Calculated properties

Task: estimate the HSE result for K on a lattice site (K_{Ge}) in diamond-cubic germanium [Fd-3m, no. 227].
Answer: d_NN(K–Ge) at q = -1 2.78 Å, displacement of K from the lattice site in charge state -1 1.46 Å, d_NN(K–Ge) at q = -2 2.78 Å, displacement of K from the lattice site in charge state -2 1.44 Å, d_NN(K–Ge) at q = -3 2.85 Å and displacement of K from the lattice site in charge state -3 1.39 Å

Task: estimate the HSE result for a K atom occupying a Si lattice site (K_{Si}) in zinc-blende Ge0.5Si0.5.
Answer: d_NN(K–Ge) at q = +1 2.74 Å, displacement of K from the lattice site in charge state +1 1.26 Å, d_NN(K–Ge) at q = 0 2.76 Å, displacement of K from the lattice site in charge state 0 1.31 Å, d_NN(K–Ge) at q = -1 2.77 Å and displacement of K from the lattice site in charge state -1 1.34 Å